DFT results

Al6N5P in Cm by MACE-MPA-0 (machine-learned potential) -> incompressibility 159 GPa
Ge3Si3N8 in No. 146, sheared by +3% between the [0001] and [11-20] axes by AM05 -> electron effective mass 0.40 m_e
KCuI3 in No. 194 by DFT-PBEsol -> formation energy -0.77 eV/atom
Cs2ClBr in No. 123, (001) plane strained biaxially by -3% by MACE-MPA-0 (machine-learned potential) -> volume per atom 37.8 Å3/atom
ScAlN2 in No. 123, (110) biaxial strain, ε_∥ = +2%, ε_⊥ = 0 by PET-OMat-S (machine-learned potential) -> energy relative to the unstrained structure 11.87 meV per atom, half-trace of the in-plane stress tensor (compression negative) 8.919 GPa
TlYTe2 in I4/mcm by DFT-r2SCAN -> electron effective mass 0.34 m_e
ZrHfO4 in No. 65 by AM05 -> theoretical direct band gap 3.655 eV
Te3MoO12 in No. 229 by PET-OMat-S (machine-learned potential) -> lowest optical phonon frequency at Γ (imaginary shown as negative) -170.9 cm^-1
Sc4N3F3 in No. 5 by DFT-PBEsol -> calculated density 3.655 g/cc, mean NN distance 2.067 Å, a-axis lattice constant 10.13 Å, lattice constant b 5.103 Å, c-axis length 5.658 Å, β (conventional cell) 120.0 deg
CaO by rigid-ion Morse (force field) -> incompressibility 120 GPa; vs measured: bulk modulus 111 GPa (300 K)
cubic perovskite PbMoO3 in Pm-3m by rev-vdW-DF2 -> density of states N(E) averaged over approximately E_F ± 0.4 eV 0.438 states/eV per atom
Ti2NbMoN4 in P3m1 by SevenNet-l3i5 (machine-learned potential) -> volume per atom 10.5 Å3/atom